Calculated properties

compound  space group  theory  binding energy of a hydrogen-like donor [meV]  orbital radius of a hydrogen-like donor [Å]  static permittivity that screens a point charge
InHg2LiS4  #82  r2SCAN+rVV10  15.1  35.7  13.4
Cd2SiS4  #62  r2SCAN+rVV10  24.0  23.4  12.8
ZnMg2P2  #122  r2SCAN  30.2  18.0  13.2
ZrAcO2N  #62  r2SCAN  0.84  79.2  109.2
HgCu2SiTe2S2  #5  r2SCAN  6.6  71.3  15.3
SrIn2P2  P63/mmc  r2SCAN+rVV10  6.2  74.2  15.6
TaHf2Mg2LiN6  #70  PBEsol  0.4  155.4  108.7
HfMg2Se4  #91  r2SCAN+rVV10  49.2  10.0  14.9
BiAcO2Te  #63  r2SCAN+rVV10  11.8  20.7  28.4
ScCdCuS3  #160  r2SCAN  187.4  2.5  14.9
In2Ge2O7 (indium digermanate)  #227  r2SCAN  9.7  37.6  19.8
MgBaSe2  #62  r2SCAN+rVV10  76.77  8.9  11.0
hexagonal cadmium(II) telluride  -  r2SCAN+rVV10  12.9  54.9  10.1
Ga2CuAsS2  #119  r2SCAN  10.4  57.4  12.1
ZnO (zinc(II) oxide)  #71  r2SCAN  4.7  57.0  28.7
Sb2TeSe2  #62  r2SCAN+D4  1.6  84.5  56.9
In2Zn15O18  #38  r2SCAN  9.2  41.2  19.6
CdPbS2  #227  r2SCAN+rVV10  1.3  94.3  57.0
La3Sc2Ga3O12 (lanthanum scandium gallium garnet)  #230  r2SCAN  40.71  11.7  15.0
Ga14InSb3As12  #82  r2SCAN+rVV10  3.0  165.7  14.3
CdSiSb2  #122  r2SCAN  2.4  186.8  16.3
TiTl4O4  #86  r2SCAN+rVV10  26.9  15.4  17.5
Ga2S3 (gallium sesquisulfide)  #141  r2SCAN  33.6  13.5  15.7
Pb2O3 (dilead trioxide)  #148  r2SCAN  158.6  3.6  12.7
In2Hg5S8  #119  r2SCAN+rVV10  4.7  82.1  18.7
Ga4MgAs2S4  #122  r2SCAN+rVV10  29.7  25.5  9.5
ScZn2SbO6  #146  r2SCAN  18.9  21.2  17.9
CdS2  #58  r2SCAN  56.7  9.8  12.8
Sn3Zn2Hg2GeP8  #81  r2SCAN+rVV10  4.2  113.6  15.1
Ag2CsI3  #63  r2SCAN  55.9  13.5  10.7
Al4BeMg3Si4C9  #63  r2SCAN  12.3  28.1  21.1
Li2Pb2TeSe2  R-3m  r2SCAN+rVV10  4.4  36.2  43.4